Simulation summary

Crystal & Symmetry & Case & Method & Result \\
\hline
orthorhombic ordered Hf$_{0.5}$Zr$_{1.5}$O$_3$S & #54 & - & r2SCAN meta-GGA & modulus of rigidity (G) 90 GPa; E-modulus 233 GPa \\
cubic Cs$_7$CuPb$_8$ & #205 & - & r2SCAN+rVV10 & B$_0$ 13 GPa \\
cubic ZrFe$_5$ & #216 & - & r2SCAN meta-GGA & magnetization M 1.96 μ_B/atom \\
trigonal Pr$_2$O$_2$S & #164 & temperature: 300 & HSE06 hybrid DFT & lattice thermal cond. κ$_{latt}$ ∥ c (T = 300 K, HSE06, Boltzmann eq.) 9.78 W/m·K \\